First-principles data

formula	symmetry	system	theory	remark	result
amorphous InZnO_x (In/Zn = 1/5)	-	Zn atom (bonded to 4 O at 1.91 to 2.06 Å), quenched sample no. 5, free of defects	r2SCAN	such values missed their lab check; a learned potential made the glass	⁶⁷Zn quadrupole coupling constant (C_Q) 16.1 MHz; η$_{Q}$ 0.21
hydrogen-passivated Si$_{0.5}$Ge$_{0.5}$(100)-2×1 surface (one H on each dimer atom)	-	F atom (in F3S; bonded to S; F-S 1.75 Å; one of 2 alike) of reacted SF4 (split into F3S (on Ge) and F (on Si)), coverage = 0.82/nm2	r2SCAN ΔSCF on r2SCAN+rVV10 geometries	its lab check passed, but had no case like this; one random arrangement of the alloy; other products may be lower	F 1s BE (vs. E$_{vac}$ of the adsorbate-free surface, one-point calibration to experiment) 688.79 eV
LaCl$_{3}$(10$\bar{1}$0)	-	reaction La* + N2H4(g) → La(N2H4)* at a top La atom (originally bonded to 8 Cl), cell area 1.96 nm²	HSE06-D3(BJ)//r2SCAN+rVV10	not checked against measurements	ΔE$_{rxn}$ for the ligand-uptake step -1.23 eV
SiC	F-43m	Se on Si's site at the intrinsic stacking fault on (111), charge 0, relative to its site in the bulk	PBEsol on rescaled r2SCAN geometries (VASP)	not checked against measurements; the charge may not stay on the guest; a lower structure may be missing	site energy ΔE in a hexagonal (h) stacking environment, 0.3 Å from the centre of the planar defect towards the cation-terminated face 0.266 eV; site energy at 2.2 Å from the fault center toward the anion face (hexagonal stacking) 0.551 eV